Calculated properties

According to PET-OMat-S (machine-learned potential), ordered AlTe$_{0.25}$Se$_{0.5}$S$_{0.25}$ (Cm) has an average volume per atom of 25 A^3/atom.
According to MACE-MPA-0 (machine-learned potential), C$_{4}$Ta$_{2}$TiV (P2/m) has an average volume per atom of 10 A^3/atom.